a Ge dangling bond (backed by two Si and one Ge) near the interface of SiO2 on relaxed Si0.5Ge0.5(001), 0.9 Å into the Si0.5Ge0.5 from interface 1, total charge 0, reaction: Ge• + H2S → Ge-SH + H / HSE (remark: one path at one site in one model; the released atom ends up bonded, not free; not checked against measurements) / energy of the initial state with respect to the neutral dangling bond plus free H$_{2}$S 0.55 eV / final-state energy relative to the isolated neutral dangling bond and gas-phase H$_{2}$S 0.88 eV